Computed values

formula & case & theory & remark & energetically favored charge state with the Fermi level at the top of the valence band of amorphous InGaZn4O7 [e] & q(EF = E_CBM), a-InGaZn4O7 [e] \\
\hline
N on O's site with added H near the interface of amorphous Al2O3 on amorphous InGaZn4O7 & 0.3 Å into the amorphous Al2O3 from interface 1 & DFT-r2SCAN & one site in one model; shallow levels aren't counted; a charge that is stable in HSE06 wasn't tried in r2SCAN & 1 & 0.00 \\